{"compound": "ZrCp(NMe2)3 adsorbed on bare CoSi2(111), ending in a Si-Co-Si trilayer", "system": "undissociated, 0.91 molecules/nm²", "method": "rev-vdW-DF2", "shortest adsorbate–surface N–Si distance [angstrom]": 1.88}